At the r2SCAN+rVV10 level, rhombohedral Rb₂SrNb₆Cl₁₈ (space group No. 148) shows a Sr quadrupolar coupling constant CQ (absolute value) of 1.88 MHz, a highest-frequency Sr NQR line of 0.314 MHz, an electric field gradient Vzz at Nb of -8.51 ×10²¹ V/m², an asymmetry parameter of the electric field gradient at Nb of 0.03, a Nb quadrupolar coupling constant CQ (absolute value) of 65.8 MHz and a highest-frequency Nb NQR line of 11.0 MHz.